Calculated properties

| Crystal | System | Functional | Remark | Result |
|---|---|---|---|---|
| surface reaction CH₂N(C)CHC(a) → CH₂NC(a) + CHC(a) over Ni-terminated Ni₂Si(100) (δ phase, axes b < a < c) | - | rev-vdW-DF2 | - | stretched C-N bond length in the TS geometry (bond breaking) 1.98 angstrom; imaginary frequency of the transition state (magnitude, rigid slab) 342 cm-1; transition-state net Bader charge of the adsorbate -2.44 e; zero-point energy contribution to the forward activation barrier -0.10 eV |
| gas-phase silylation MoO2(acac)2 + SiH4 → MoO2(SiH3)(acac) + Hacac | Hacac: acetylacetone (enol), acac: acetylacetonate | transition-state theory with Eckart tunneling on PW6B95-D3(BJ)//ωB97X-D3(BJ) (ωB97X-V for some structures) | not checked against measurements | log10(k_∞/cm³ molecule⁻¹ s⁻¹) at 100 °C -40.3; log10(k_∞/cm³ molecule⁻¹ s⁻¹) at 200 °C -34.7; log10(k_∞/cm³ molecule⁻¹ s⁻¹) at 300 °C -30.9; log10(k_∞/cm³ molecule⁻¹ s⁻¹) at 400 °C -28.3 |
| gaseous Ir(cod) | name: (1,5-cyclooctadiene)iridium | B2GP-PLYP-D3(BJ)//ωB97X-D3(BJ) | not checked against measurements | VIE 5.87 eV; adiabatic ionization energy 5.78 eV; electron affinity (vertical) 0.33 eV; EA_adiab 0.43 eV; E(neutral) − E(anion) at the anion's equilibrium geometry 0.48 eV |
| first transition state in the aqueous oxidation of the Si-H bond of Si(OSiH3)(SiH3)(OH)-H (a cluster model of silicon with oxygen) by HO2⁻ | 3 further explicit waters, etchant at 1 mol/L, multistep oxidation; at this point: Si-O forms | ωB97M-V/SMD//B3LYP-D4 | - | WBI of the Si–H bond to the leaving group 0.81; intrinsic atomic orbital partial charge on the central silicon atom 1.23 e; IAO-derived partial atomic charge on the H being displaced -0.26 e; WBI of the forming Si–O bond 0.22 |
| gas-phase reaction Si(OEt)4 + HF → SiF(OEt)3 + EtOH | - | transition-state theory on r2SCAN-D4//PBE0-D3(BJ) | not checked against measurements; the barrier from the reactants' complex may be much higher | log10(k_obs/s⁻¹) under pseudo-first-order conditions, 100 Pa co-reactant, 200 °C -2.0; log10(k_obs/s⁻¹) under pseudo-first-order conditions, 100 Pa co-reactant, 300 °C -1.2; log10(k_obs/s⁻¹) under pseudo-first-order conditions, 100 Pa co-reactant, 400 °C -0.7 |
| 3C-silicon carbide | vacant silicon site, 3C polytype, charge +1, spin 1/2, about C2v symmetry, nucleus: Si with 4 C at 1.85 to 1.90 Å, 1.85 Å from the atom with the most spin, mean of 6 alike | r2SCAN on HSE06 geometries | a lower, rearranged state exists; the state is in doubt; may be spin-contaminated | local spin population from Voronoi analysis 0.006 electrons |
| polar orthorhombic (Pca21) Hf0.5Zr0.5O2 with Sc on 6.25% of the cation sites and compensating vacancies on 1.56% of the O sites | (111) film at +1% biaxial strain, one quasi-random Hf15Zr15Sc2O63 cell | DFT-r2SCAN | not checked against measurements | cell parameter a 5.276 angstrom; lattice constant b 5.067 angstrom; unit-cell dimension along the c axis 5.111 angstrom |
| H/Ge(001)-(2×1) with ε∥ = −1.5% | reaction H* + H* → H2(g) (recombinative desorption; both atoms leave one Ge atom) with both atoms from the first of two neighbouring top atoms that aren't dimerised (GeH-H and GeH-H), 2.48 nm² supercell | ωB97M-V//r2SCAN+rVV10 | not checked against measurements; includes a rearrangement after desorption | energy required to desorb the gaseous product -0.09 eV |